Simulation summary

Bi1 In7 Rb2 [#115] by r2SCAN+rVV10 => mass per unit volume 6.23 g cm⁻³, E_hull (compound itself excluded from the hull) 20 meV atom⁻¹, cohesive energy per atom 2.51 eV per atom, density of states at the Fermi level 0.38 per eV per atom
Lu5Se2S5 [C2/m] by DFT-r2SCAN => E_form -2.20 eV per atom
Pd6PtIn [C2/m], (31-2) surface by DFT-r2SCAN => surface energy per unit area 1.46 J/m2
tetragonal InTe by r2SCAN+rVV10 => mass per unit volume 6.28 g cm⁻³, E_hull (compound itself excluded from the hull) 67 meV atom⁻¹, cohesive energy per atom 2.95 eV per atom; vs measured: density = 6.29 g/cm³ (298 K)
Ca1 Ge2 Ni2 [#139] by DFT-PBEsol => electrical resistivity at 300 K 17.2 μΩ·cm
Sc24Al40O95S [P1] by DFT-r2SCAN => magnetic moment per atom 0.00 μB per atom
orthorhombic LaGaO3 [#62] by DFT-r2SCAN => theoretical minimum direct band gap 4.43 eV; vs measured: band gap = 4.4 eV (orthorhombic perovskite)
Co2 Fe1 Si1(110) surface [#225] by RPBE => DFT (RPBE) adsorption energy for H* -0.57 eV, DFT (RPBE) adsorption energy for N* -0.23 eV, ΔE_H* − ΔE_N* (RPBE) -0.345 eV
Bi1 Ca1 O3(010) surface [#14] by band alignment in G0W0 (on r2SCAN's bands) (remark: about 0.8 eV less on a face of like energy; the crystal distorts in a learned potential) => G₀W₀ ionisation potential (IP) 5.64 eV, G0W0 electron affinity 3.84 eV, O₂/H₂O redox energy at pH 7 relative to the G0W0 quasiparticle VBM 0.38 eV
Ga1 O9 Ta3 [#15] by HSE06 with spin-orbit coupling where it matters, at 300 K => m*_DOS,e (HSE06) 3.43 m₀
Li3 Nb8 O22 Tl1 [#1], gap: own, wavelength: 589, thickness: 500 by DFT-r2SCAN => theoretical absorption onset offset E_onset − Eg 0.14 eV, theoretical Kane energy parameter of the lowest vertical band-to-band transition 0.08 eV, optical constant n at 589 nm 2.39, birefringence value (Δn) at λ = 589 nm 0.105
Sc4Pt2GeAs [Pm] by DFT-r2SCAN => mass per unit volume 7.78 g cm⁻³, E_hull (compound itself excluded from the hull) 67 meV atom⁻¹, cohesive energy per atom 5.51 eV per atom, density of states at the Fermi level 0.55 per eV per atom